Calculated properties

Formula & System & Method & Remark & Result \\
\hline
Ge in place of one Si atom 0.6 Å below the Ni-terminated δ-Ni2Si(100) surface & axes b < a < c & r2SCAN+rVV10 on rescaled rev-vdW-DF2 geometries & the same calculation in rev-vdW-DF2 missed its lab check on pure metals; the clean slab may be magnetic & E$_{f}$(Ge_Si) with respect to solid Ge and Si 0.24 eV \\
Mg in place of one Rh atom 0.8 Å below the Si-terminated MnP-type RhSi(011) surface & axes b < a < c, Mg relaxes off the site & r2SCAN+rVV10 on rescaled rev-vdW-DF2 geometries & the same calculation in rev-vdW-DF2 missed its lab check on pure metals & E$_{f}$(Mg_Rh) with respect to solid Mg and Rh 1.24 eV; segregation energy ΔE$_{seg}$ referenced to a like site 3.3 Å beneath the surface (negative values favour this site) -0.61 eV \\
substitutional I at the Mo site 4.6 Å below the Si-terminated (10-11) surface of hexagonal MoSi$_{2}$ & - & RPBE on rescaled rev-vdW-DF2 geometries & the same calculation in rev-vdW-DF2 missed its lab check on pure metals; metastable, as a structure with a displaced host atom lies lower & E$_{f}$(I_Mo) vs. HI(g) − 0.5 H$_{2}$(g) and solid Mo 7.84 eV \\
single boron solute atom on a substitutional site 1.4 Å below the (100) surface of molybdenum & - & r2SCAN+rVV10 on rescaled rev-vdW-DF2 geometries & the same calculation in rev-vdW-DF2 missed its lab check on pure metals; a whole plane shifted sideways, so it may depend on the slab's size & ΔE$_{sub}$ (B from BH$_{3}$(g) − 3/2 H$_{2}$(g), Mo to Mo(s)) -0.34 eV; segregation energy ΔE$_{seg}$ referenced to a like site 4.6 Å beneath the surface (negative values favour this site) -1.79 eV \\
N in place of one Ti atom in the top plane of the Si/Ti-terminated C54-TiSi2(131) surface & lattice constants ordered a < b < c, nitrogen displaced from the site upon relaxation & RPBE on rescaled rev-vdW-DF2 geometries & the same calculation in rev-vdW-DF2 missed its lab check on pure metals; metastable, as the impurity lies lower away from the site & ΔE$_{sub}$ (N from NH$_{3}$(g) − 3/2 H$_{2}$(g), Ti to Ti(s)) 2.13 eV; segregation energy ΔE$_{seg}$ referenced to a like site 4.6 Å beneath the surface (negative values favour this site) -2.46 eV \\
single hafnium solute atom on a substitutional site 3.0 Å below the (10-10) surface of ruthenium & - & RPBE on rescaled rev-vdW-DF2 geometries & the same calculation in rev-vdW-DF2 missed its lab check on pure metals & E$_{f}$(Hf_Ru) with respect to solid Hf and Ru -0.88 eV; segregation energy ΔE$_{seg}$ referenced to a like site 4.6 Å beneath the surface (negative values favour this site) -0.22 eV \\
NiAl(110) slab with one Rh atom substituted at the Ni site 0.2 Å below its Al/Ni-terminated surface & - & rev-vdW-DF2 & this method missed its lab check on pure metals & reaction energy for substituting Rh for Ni, consuming solid Rh and forming ferromagnetic solid Ni -0.71 eV; segregation energy ΔE$_{seg}$ referenced to a like site 4.2 Å beneath the surface (negative values favour this site) -0.10 eV \\
Sb in place of one Nb atom 1.2 Å below the Si-terminated NbSi2(10-12) surface & Sb relaxes off the site & rev-vdW-DF2 & this method missed its lab check on pure metals & ΔE$_{sub}$ (Sb from SbH$_{3}$(g) − 3/2 H$_{2}$(g), Nb to Nb(s)) 0.28 eV \\
In substituting for one Si atom in the outermost atomic layer of Si-terminated PtSi(011) & lattice constants ordered b < a < c & BEEF-vdW on rescaled rev-vdW-DF2 geometries & the same calculation in rev-vdW-DF2 missed its lab check on pure metals & ΔE$_{sub}$ (In from InH$_{3}$(g) − 3/2 H$_{2}$(g), Si to Si(s)) -2.49 eV; segregation energy ΔE$_{seg}$ referenced to a like site 5.1 Å beneath the surface (negative values favour this site) -1.15 eV \\
Al-terminated Al$_{3}$Ti(110) slab with Ni substituted at one Al site 5.4 Å below the surface & - & rev-vdW-DF2 & this method missed its lab check on pure metals & formation energy of substitutional Ni with respect to elemental solid Al and ferromagnetic bulk Ni 0.46 eV \\
As in place of one Cu atom 1.8 Å below the Cu(100) surface & - & RPBE on rescaled rev-vdW-DF2 geometries & the same calculation in rev-vdW-DF2 missed its lab check on pure metals & ΔE$_{sub}$ (As from AsH$_{3}$(g) − 3/2 H$_{2}$(g), Cu to Cu(s)) 0.03 eV; segregation energy ΔE$_{seg}$ referenced to a like site 5.4 Å beneath the surface (negative values favour this site) 0.20 eV \\
NiSi(111) slab with one Pd atom substituted at the Si site 2.5 Å below its Ni/Si-terminated surface & lattice constants ordered b < a < c & BEEF-vdW on rescaled rev-vdW-DF2 geometries & the same calculation in rev-vdW-DF2 missed its lab check on pure metals & E$_{f}$(Pd_Si) with respect to solid Pd and Si 0.99 eV; segregation energy ΔE$_{seg}$ referenced to a like site 4.9 Å beneath the surface (negative values favour this site) -0.20 eV \\
Si-terminated NiSi$_{2}$(111) slab with Nb substituted at one Si site 1.4 Å below the surface & - & BEEF-vdW on rescaled rev-vdW-DF2 geometries & the same calculation in rev-vdW-DF2 missed its lab check on pure metals & E$_{f}$(Nb_Si) with respect to solid Nb and Si 0.96 eV; segregation energy ΔE$_{seg}$ referenced to a like site 4.6 Å beneath the surface (negative values favour this site) 0.30 eV \\
single Hf-for-Ir substitution in the uppermost atomic plane of Ir(100) & - & r2SCAN+rVV10 on rescaled rev-vdW-DF2 geometries & the same calculation in rev-vdW-DF2 missed its lab check on pure metals; the real surface reconstructs, unlike this one & E$_{f}$(Hf_Ir) with respect to solid Hf and Ir -2.99 eV; segregation energy ΔE$_{seg}$ referenced to a like site 3.8 Å beneath the surface (negative values favour this site) -0.57 eV \\
substitutional Al at the W site 1.2 Å below the Si-terminated (112) surface of tetragonal WSi$_{2}$ & - & BEEF-vdW on rescaled rev-vdW-DF2 geometries & the same calculation in rev-vdW-DF2 missed its lab check on pure metals & E$_{f}$(Al_W) with respect to solid Al and W 2.09 eV; segregation energy ΔE$_{seg}$ referenced to a like site 5.1 Å beneath the surface (negative values favour this site) -0.16 eV \\
single Ni_Rh defect on a site 4.5 Å under the stepped (211) surface of Rh & - & RPBE on rescaled rev-vdW-DF2 geometries & the same calculation in rev-vdW-DF2 missed its lab check on pure metals & formation energy of substitutional Ni with respect to elemental solid Rh and ferromagnetic bulk Ni 0.19 eV \\
Al/Sc-terminated Al$_{3}$Sc(111) with one Al atom 4.9 Å below the surface replaced by Sc & - & r2SCAN+rVV10 on rescaled rev-vdW-DF2 geometries & the same calculation in rev-vdW-DF2 missed its lab check on pure metals & E$_{f}$(Sc_Al) with respect to solid Sc and Al 0.83 eV \\
IrAl(110) slab with one N atom substituted at the Ir site 0.3 Å below its Al/Ir-terminated surface & N moves off-site on relaxation & BEEF-vdW on rescaled rev-vdW-DF2 geometries & the same calculation in rev-vdW-DF2 missed its lab check on pure metals & ΔE$_{sub}$ (N from NH$_{3}$(g) − 3/2 H$_{2}$(g), Ir to Ir(s)) 3.07 eV; segregation energy ΔE$_{seg}$ referenced to a like site 4.4 Å beneath the surface (negative values favour this site) -0.87 eV \\
single I-for-Ta substitution 4.0 Å under the terminating Al plane of Al$_{3}$Ta(110) & I moves off-site on relaxation & BEEF-vdW on rescaled rev-vdW-DF2 geometries & the same calculation in rev-vdW-DF2 missed its lab check on pure metals; a host atom moved far off its site & E$_{f}$(I_Ta) vs. HI(g) − 0.5 H$_{2}$(g) and solid Ta 4.70 eV \\
Si-terminated IrSi(011) slab with P substituted at one Si site 1.5 Å below the surface & lattice constants ordered b < a < c & r2SCAN+rVV10 on rescaled rev-vdW-DF2 geometries & the same calculation in rev-vdW-DF2 missed its lab check on pure metals & ΔE$_{sub}$ (P from PH$_{3}$(g) − 3/2 H$_{2}$(g), Si to Si(s)) 0.05 eV; segregation energy ΔE$_{seg}$ referenced to a like site 4.5 Å beneath the surface (negative values favour this site) -0.12 eV \\
Ag in place of one Al atom in the top plane of the Al-terminated γ-TiAl(110) surface & indices of the four-atom cell & rev-vdW-DF2 & this method missed its lab check on pure metals & E$_{f}$(Ag_Al) with respect to solid Ag and Al 0.41 eV; segregation energy ΔE$_{seg}$ referenced to a like site 5.5 Å beneath the surface (negative values favour this site) -0.46 eV \\
Al-terminated RuAl(100) slab with Ge substituted at one Al site 2.8 Å below the surface & - & r2SCAN+rVV10 on rescaled rev-vdW-DF2 geometries & the same calculation in rev-vdW-DF2 missed its lab check on pure metals & E$_{f}$(Ge_Al) with respect to solid Ge and Al 0.65 eV; segregation energy ΔE$_{seg}$ referenced to a like site 5.8 Å beneath the surface (negative values favour this site) 0.17 eV \\
Si-terminated CoSi$_{2}$(111) slab with Rh substituted at one Si site 1.5 Å below the surface & - & rev-vdW-DF2 & this method missed its lab check on pure metals; the thin clean slab is slightly more stable with its upper planes slid & E$_{f}$(Rh_Si) with respect to solid Rh and Si 0.57 eV; segregation energy ΔE$_{seg}$ referenced to a like site 6.1 Å beneath the surface (negative values favour this site) 0.30 eV \\
single Nb-for-W substitution in the uppermost atomic plane of W(110) & - & r2SCAN+rVV10 on rescaled rev-vdW-DF2 geometries & the same calculation in rev-vdW-DF2 missed its lab check on pure metals & E$_{f}$(Nb_W) with respect to solid Nb and W -0.77 eV; segregation energy ΔE$_{seg}$ referenced to a like site 4.4 Å beneath the surface (negative values favour this site) -0.36 eV \\